Simulation summary

Calculations on a Si dangling bond (backed by three Si, a centre of the Pb family) (charge +1; 1.3 Å into the Si from the interface; nearest its centre are Si at 0.0 Å, Si at 2.3 Å and Si at 2.3 Å) in a stack of model of the nitrided Si(110)–SiO₂ interface with PBEsol on HSE06 geometries (remark: atoms' shifts narrowly missed their lab check; one small model of the interface) yield a defect-induced Si 2p BE shift without final-state effects (mean of 2 atoms 3.6 Å from the defect center) of 0.39 eV, a defect-induced initial-state Si 2p binding-energy shift averaged over 2 atoms 3.9 Å from the defect center (lower-valued of 2 site types at that distance) of 0.32 eV, a mean initial-state Si 2p core-level shift (CLS) in binding energy due to the defect for 2 atoms at 3.9 Å from its centre (higher in value of 2 inequivalent sets there) of 0.39 eV, an O 1s ΔBE due to the defect (initial state, single atom, r = 4.0 Å from the defect centre) of 0.30 eV, a Si 2p ΔBE due to the defect (initial state, single atom, r = 4.0 Å from the defect centre) of 0.31 eV and a Si 2p ΔBE due to the defect (initial state, single atom, r = 4.1 Å from the defect centre) of 0.29 eV. With PBEsol on HSE06 geometries, we obtain for a Si dangling bond (backed by two Si and one O) (charge +1; 1.0 Å into the Si0.75Ge0.25 from the interface; nearest its centre are Si at 0.0 Å, O at 1.6 Å and Si at 2.3 Å) in a stack of SiO2 on Si0.75Ge0.25(001) strained to Si (remark: atoms' shifts narrowly missed their lab check; one small model of the interface; the alloy is an ordered stand-in) a Si 2p ΔBE due to the defect (initial state, single atom, r = 3.9 Å from the defect centre) of 0.36 eV, an O 1s ΔBE due to the defect (initial state, single atom, r = 4.0 Å from the defect centre) of 0.30 eV and a Si 2p ΔBE due to the defect (initial state, single atom, r = 4.1 Å from the defect centre) of 0.27 eV. Calculations on interstitial C (charge 0; 0.4 Å into the amorphous SiO2 from the interface at the C face (000-1) of 4H-SiC; nearest its centre are C at 0.0 Å, O at 1.3 Å and C at 1.4 Å) in a stack of SiO2 on the polar faces of 4H-SiC (model 3) with PBEsol on HSE06 geometries (remark: atoms' shifts narrowly missed their lab check; one small model of the interface; a lower structure may be missing) yield a Si 2p ΔBE due to the defect (initial state, single atom, r = 3.1 Å from the defect centre) of 0.11 eV and a C 1s ΔBE due to the defect (initial state, single atom, r = 3.2 Å from the defect centre) of 0.05 eV. Calculations on an O vacancy (charge 0; 2.7 Å into the amorphous Si4O5N2 from the interface; nearest its centre are Si at 1.3 Å, Si at 1.4 Å and O at 2.4 Å) in a stack of Si₄O₅N₂/Si(001) interface with PBEsol on HSE06 geometries (remark: atoms' shifts narrowly missed their lab check; one small model of the interface) yield a Si 2p ΔBE due to the defect (initial state, single atom, r = 3.8 Å from the defect centre) of 0.09 eV and a Si 2p ΔBE due to the defect (initial state, single atom, r = 3.9 Å from the defect centre) of 0.04 eV. Calculations on a Si dangling bond (backed by three Si) (charge +1; 1.0 Å into the Si from the interface; nearest its centre are Si at 0.0 Å, Si at 2.3 Å and Si at 2.3 Å) in a stack of HfSiO₄/Si(001) interface with PBEsol on HSE06 geometries (remark: atoms' shifts narrowly missed their lab check; one small model of the interface) yield a Si 2p ΔBE due to the defect (initial state, single atom, r = 0.0 Å from the defect centre) of 1.30 eV, a defect-induced Si 2p core-level binding energy shift (initial-state approximation, single atom at 2.3 Å from the defect centre, lower-valued of 2 groups there) of 0.54 eV, a defect-induced Si 2p core-level binding energy shift (initial-state approximation, single atom at 2.3 Å from the defect centre, higher-valued of 2 groups there) of 0.62 eV, a Si 2p ΔBE due to the defect (initial state, single atom, r = 2.4 Å from the defect centre) of 0.38 eV, a defect-induced Si 2p BE shift without final-state effects (mean of 2 atoms 3.1 Å from the defect center) of 0.53 eV and an O 1s ΔBE due to the defect (initial state, single atom, r = 3.3 Å from the defect centre) of 0.24 eV.